When cubic SrSnO3 in Pm-3m is calculated with revTPSS, the average electron effective mass is 0.18 mₑ. We ran r2SCAN+rVV10 on cubic ZrO$_2$ (under 9 GPa pressure) and found that its average electron effective mass is 0.80 mₑ. We ran mBJ on Zn$_2$TiGeO$_6$ in R3 and found that its average electron effective mass is 1.67 mₑ. When α-CsCl in Pm-3m is calculated with PBEsol+D3(BJ), the average electron effective mass is 0.52 mₑ.